RbAlI3 (P21/c), (11-1) surface by r2SCAN+rVV10 (remark: perhaps lowered by a distortion) → γ_surf 0.2 J/m²
Sc₂O₃ (R-3c), Mg_Sc by r2SCAN, against HSE06's band edges → depth of the deepest CTL from the closest band edge 1.05 eV, energy of the defect's acceptor level (E_VBM = 0) 1.05 eV, classical capture barrier 3.30 eV, acceptor-related photoluminescence band maximum ħω_max 3.86 eV
CdGa₂SnP₄ (I-42m) by HSEsol → mean atomic volume 22 Å3/atom
La₇ScInAl₇O₂₄ (P1) by r2SCANh → net magnetic moment μ 0.0 μB per atom
Ge₃SiO₈ (P3₂21) by HSE06 under pressure (with r2SCAN's cells and pressures) → HSE06 minimum direct gap deformation potential dE_g^dir/d ln V -1.73 eV
ZrTiCu (I4mm) by r²SCAN → net magnetic moment μ 0.0 μB per atom
Hg2Mo2O7 (P-1) by DD-r2SCANH with spin-orbit coupling → computed E_g 3.5 eV
Ti₄N (Cmmm) by r²SCAN → elongation of the equilibrium crystal habit 1.06, flatness of the Wulff polyhedron 1, fractional area of the dominant set of symmetry-equivalent faces on the Wulff polyhedron 27 %, weighted surface energy γ̄ (Wulff shape) 2.225 J/m², formation energy of a 5 nm nanoparticle -0.586 eV per atom, Wulff crystal sphericity 0.95
Sr2Ge3 (Cmcm) by r²SCAN → crystal density 4.77 g/cm^3, decomposition energy ΔE_d (compound minus competing phases) 58 meV per atom, E_coh per atom 3.62 eV per atom, DOS at the Fermi level 0.40 per eV per atom
Cu₂VO₅ (100) (P2₁/c) by r2SCAN+U+rVV10 → γ_surf 0.7 J/m²
Hf₃Zr₂N₄ (C2/m) by r²SCAN → mean atomic volume 13 Å3/atom
B3 AlP by QSGW with the vertex → quasiparticle band gap from QSGW including vertex corrections 2.69 eV, lowest direct QP bandgap (QSGW incl. vertex correction) 4.40 eV [experiment: band gap = 2.5 eV (0 K), smallest direct gap = 3.6 eV (298 K)]
NaCaLuF6 (P3) by an estimate of Ce³⁺'s light (r2SCAN+U ΔSCF and a learned potential's force constants) → estimated Stokes shift of the Ce³⁺ emission 0.28 eV, estimated bandwidth of each component of the Ce³⁺ emission doublet at 300 K 212 meV
Fe₄Co₅ (110) (I4/mmm) by the study of adsorption in BEEF-vdW (on RPBE's structures) → BEEF-vdW ensemble uncertainty in the O adsorption energy 0.21 eV
WO₃ (P2₁/c) by r²SCAN → crystal density 7.25 g/cm^3, decomposition energy ΔE_d (compound minus competing phases) -49 meV per atom, E_coh per atom 6.44 eV per atom [experiment: WO3 (triclinic, P-1): density = 7.16 g/cm³, cohesive energy = 6.3084 eV per atom (0 K)]
Tm₅Pt₄ (Pnma) by r²SCAN → crystal density 13.74 g/cm^3, decomposition energy ΔE_d (compound minus competing phases) 0 meV per atom, DOS at the Fermi level 0.60 per eV per atom
Pb₁₆Zr₁₂Ti₃OsO₄₈ (P1) by r²SCAN → crystal density 8.08 g/cm^3, E_coh per atom 5.97 eV per atom
melilite-type Ca₂BeSi₂O₇, Hᵢ by the study of a defect in DD-RSH-CAM (with r2SCAN+rVV10's lattice and size correction) → defect acceptor level above the VBM (DD-RSH-CAM) 6.00 eV, min(E_T − E_V, E_C − E_T) for the deepest defect level in DD-RSH-CAM 3.19 eV, interstitial H donor level below the CBM (DD-RSH-CAM) 3.19 eV, formation energy of interstitial H⁺ with the Fermi level at the valence band maximum (DD-RSH-CAM, H₂ gas reference) -3.71 eV
HoPd₂Si (Pnma) by r²SCAN (remark: 4f moments left out) → net magnetic moment μ 0.0 μB per atom [experiment: saturation moment per atom = 1.92 μB (Fe3C type)]
Na₂CrF₄ (P2₁/c) by r2SCAN+U → enthalpy of formation -2.9 eV per atom
AgMnF₄ (011) (P2₁/c) by r2SCAN+U → γ_surf 0.5 J/m²
NiPd₄Al (Cmmm) by r²SCAN → maximum magnetic moment on an individual atom 0.89 μ_B, magnetisation μ_0M 0.00 T, abs((N_↑ − N_↓)/(N_↑ + N_↓)) at E_F 0.00 %, energy gain of the FM state over the most stable alternative spin configuration -11 meV per magnetic atom
layered LiMoO₂ (R-3m) by r2SCAN+rVV10 → enthalpy of formation -2.0 eV per atom
Sc₁₂Co₆Te (110) (Im-3) by r²SCAN → electron work function 3.5 eV
Ca₂NiGe₂ (C2/m) by r2SCAN+rVV10 → K_0 66 GPa
WCoSi (Pnma) by r²SCAN → mean atomic volume 12 Å3/atom
Be₂GeSiN₄ (I-4) by a fit to the RPA's screening (on r2SCAN's bands) → range-separation parameter 1.48 Å⁻¹
La₃YTi₄O₁₄ (R-3m) by GW (G₀W₀@r2SCAN) → computed E_g 4.7 eV
LaIn₃Al₈Sb₁₂ (P1) by HSEsol → mean atomic volume 30 Å3/atom
Ba₂Lu(BO₃)₂Cl (P2₁/m) by r2SCAN+rVV10 → K_0 82 GPa
orthorhombic Ru₂Si₃, Liᵢ by r²SCAN → partial atomic volume of a single added Li atom 6.9 Å3, Δμ_tot of the cell upon incorporation of a single Li atom 0.00 μ_B
SnSb₃ (R-3m) by r2SCAN+rVV10 → enthalpy of formation 0.0 eV per atom